Calculated properties

| Formula | Symmetry | Theory | ΔEf [eV per atom] | observed |
|---|---|---|---|---|
| Fe3O7PH | P1 | r2SCAN+U+rVV10 | -1.8 | - |
| GaNaCs2As2 | Ibam | HSEsol | -0.6 | - |
| ordered K1.5Li0.5S | R32 | r2SCAN+rVV10 | -1.2 | - |
| NiKO2 | P4_12_12 | r²SCAN | -1.3 | - |
| V2MgB6 | R-3m | r²SCAN | -0.6 | - |
| trigonal Cr2S3 | - | r²SCAN | -1.0 | Cr2S3 (phase not stated): formation enthalpy -432.3 kJ/mol (298.15 K) |
| V3MgCu4KO13 | P2_1/m | r²SCAN | -1.9 | - |
| AuCs | P6_3/mmc | r²SCAN | -0.3 | - |